DFT results

According to PET-MAD-S 1.6 (machine-learned potential), As on the S site in palladium monosulfide (P$\bar{3}$m1) (+2% biaxial strain in the (0001) plane, 1/18 doping) has a substitution energy of -0.3 eV.

According to HSE06, Cu substituting for Si in Hf5Si3 (P63/mcm) (1 in 12) has a DOS near E$_F$ (about ±0.4 eV) of 0.365 states/eV per atom.

According to r2SCAN, neutral Cl on the Os site in OsTlCl$_6$ (R$\bar{3}$m) (periodic cell with 32 atoms) has a mean radial displacement of the defect's first coordination shell (positive outward) of 0.029 angstrom and a largest host-atom relaxation distance of 0.077 angstrom.

At the r2SCAN level, Zr substituting for Ti in TiNb6Ga (Amm2) (1 in 4) shows a cell length a of 3.384 angstrom, a lattice parameter b of 9.124 angstrom, a cell length c of 9.184 angstrom, an average distance from the dopant site to its 14 nearest neighbors of 3.074 angstrom and an atomic volume change ΔΩ/Ω$_0$ of 1.020 %.

At the HSE06 level, ZnCuMo$_2$O$_8$ (P$\bar{1}$) shows a maximum spin magnetic moment on a single atom of 0.738 μB.

According to r2SCAN, Sc$_5$Ru$_4$In (110) (P4/mmm) (4.5 Å thick layer) has a surface energy σ of 1.8 J/m².

At the HSE06 level, In$_2$Ga$_2$AlAs$_5$ (100) (I$\bar{4}$m2) (4.1 Å thick layer) shows a computed smallest direct gap of 2.032 eV.

At the AM05 level, ScCu$_2$Al (110) (Fm$\bar{3}$m) (8.7 Å thick layer) shows a DOS near E$_F$ (about ±0.2 eV) of 0.559 states/eV per atom.

At the PBEsol level, the neutral Zn vacancy (site 2 of 2) in CdZnO$_2$ (R3m) (32-site supercell, all Δμ = 0 relative to the elemental phases) shows a defect formation enthalpy ΔH$_f$ of 5.3 eV.

According to r2SCAN, the neutral H interstitial in V$_4$C$_3$ (Cmmm) (periodic cell with 28 atoms) has a largest host-atom relaxation distance of 0.024 angstrom.

At the LAK level, La$_3$BiIn$_4$O$_{12}$ (Pm) (remark: doubtful: it includes the strain energy of another functional's geometry) shows a mixing energy relative to BiInO$_3$ and LaInO$_3$ in the Pnma structure of 1.974 meV/atom.

At the PBEsol level, the neutral Ag vacancy in Y$_4$Ag (I4/mmm) (silver-rich, 25 atoms/cell) shows a defect formation enthalpy ΔH$_f$ of 1.3 eV.

According to PBEsol, a (100)-oriented slab of Sr$_2$ZnPAs (~14 Å thick, indexed on the ordered crystal's axes, outermost P replaced by N) has a conduction band minimum below the vacuum level of 2.2 eV.

According to AM05, BaSrMn$_2$F$_{12}$ (R$\bar{3}$m) (remark: doubtful: it includes the strain energy of another functional's geometry) has a mixing energy relative to SrMnF$_6$ and BaMnF$_6$ in the R$\bar{3}$m structure of 0.306 meV/atom.

According to r2SCAN+SOC, neutral In on the Ir site (9-fold site) in Ir$_5$In$_2$Sn$_5$ (I4mm) (36-site supercell, all Δμ = 0 relative to the elemental phases) has a defect formation enthalpy ΔH$_f$ of 2.4 eV.

According to PBEsol, a (0001)-oriented slab of Sc$_3$Zr (≈8 Å thick, Sc → Hf substitution at the outermost Sc sites) has a DOS near E$_F$ (about ±0.2 eV) of 2.008 states/eV per atom.

At the HSE06 level, Co$_3$Si (100) (Pmmn) (5.9 Å thick layer) shows a computed energy gap of 0.0 eV. Experimentally, bulk Co3Si (phase not stated) has a band gap of 0 eV (metallic, no gap).

At the r2SCAN level, neutral Si on the Au site (8-fold site) in BaAu$_3$Si (C2/m) (periodic cell with 30 atoms) shows a largest host-atom relaxation distance of 0.312 angstrom.

At the PBEsol level, the neutral Ba vacancy in Ba$_2$CuWO$_6$ (I4/mmm) (periodic cell with 30 atoms) (remark: doubtful: the moment doesn't fit the electron count, so bands are partly filled on this k-mesh) shows a DOS near E$_F$ (about ±0.4 eV) of 0.444 states/eV per atom, a spin polarization P close to the Fermi level of -1.82 %, a net spin magnetisation per cell of 0.516 μB and a maximum spin magnetic moment on a single atom of 0.210 μB.

According to HSEsol, vanadium on the Mo site in Ta$_3$W$_3$Mo (R3m) (substituted fraction x = 1/4) has a DOS near E$_F$ (about ±0.4 eV) of 0.545 states/eV per atom.

At the PBEsol level, the neutral Si vacancy (4-fold site) in YAlSi$_2$ (P$\bar{3}$m1) (periodic cell with 32 atoms) shows a DOS near E$_F$ (about ±0.4 eV) of 0.337 states/eV per atom.

At the vdW-DF-cx level, P on the O site in ilmenite-type lithium metaniobate (substituted fraction x = 1/24) (remark: doubtful: it includes the strain energy of another functional's geometry) shows a substitution energy of 7.3 eV.

At the r2SCAN level, Lu on the Ta site in wolframite-type gallium orthotantalate (substituted fraction x = 1/8) (remark: doubtful: two programs disagree under PBEsol) shows a net spin magnetisation per cell of 2 μB.

At the PET-OMat-S+D3(BJ) (machine-learned potential) level, W$_3$Mo$_2$S$_6$Se$_4$ (Cm) (remark: without LO-TO splitting) shows a highest Γ-point phonon frequency of 430 cm-1.